Calculated properties

C30H34O8 (C2) by r2SCAN+rVV10 → average Bader volume of C 8.5 Å3, average Bader volume of H 6.7 Å3, average Bader volume of O 13.2 Å3
Ta$_2$CoIrGe$_2$ (Pm) by DFT (r2SCAN) → average Bader volume of Ta 14.4 Å3, average Bader volume of Co 14.4 Å3, average Bader volume of Ir 22.0 Å3, average Bader volume of Ge 17.0 Å3
Mg$_7$Zr (I4/mmm) by DFT (r2SCAN) → average Bader volume of Mg 17.1 Å3, average Bader volume of Zr 58.4 Å3
C$_8$H$_6$ClN$_3$O$_2$S$_4$ (P$\bar{1}$) by r2SCAN+rVV10 → average Bader volume of C 9.0 Å3, average Bader volume of H 6.3 Å3, average Bader volume of O 17.0 Å3, average Bader volume of N 17.8 Å3, average Bader volume of S 21.0 Å3, average Bader volume of Cl 29.5 Å3
C$_6$H$_{13}$NO$_3$ (P$\bar{1}$) by r2SCAN+rVV10 → average Bader volume of C 7.6 Å3, average Bader volume of H 5.7 Å3, average Bader volume of O 16.0 Å3, average Bader volume of N 11.0 Å3
Y$_2$ScCu$_6$ (P6/mmm) by DFT (r2SCAN) → average Bader volume of Y 15.3 Å3, average Bader volume of Sc 12.0 Å3, average Bader volume of Cu 18.9 Å3
Gd$_2$MoO$_3$(SeO$_3$)$_3$ (P$\bar{1}$) by DFT (r2SCAN) → average Bader volume of Gd 14.2 Å3, average Bader volume of Mo 9.2 Å3, average Bader volume of Se 13.5 Å3, average Bader volume of O 13.8 Å3
TbZn$_2$ (Imma) by DFT (r2SCAN) → average Bader volume of Tb 18.4 Å3, average Bader volume of Zn 20.4 Å3
BaCaPd4 (F-43m) by DFT (r2SCAN) → average Bader volume of Ba 23.1 Å3, average Bader volume of Ca 13.9 Å3, average Bader volume of Pd 21.1 Å3
La$_2$Rh$_3$In$_5$ (Cmc2$_1$) by DFT (r2SCAN) → average Bader volume of La 22.1 Å3, average Bader volume of Rh 23.2 Å3, average Bader volume of In 21.8 Å3
Cs$_2$PoS$_2$ (Cmc2$_1$) by r2SCAN+rVV10 → average Bader volume of Cs 37.2 Å3, average Bader volume of Po 35.9 Å3, average Bader volume of S 33.0 Å3
AuRhF$_6$ (C2/m) by r2SCAN+rVV10 → average Bader volume of Au 16.8 Å3, average Bader volume of Rh 11.0 Å3, average Bader volume of F 12.3 Å3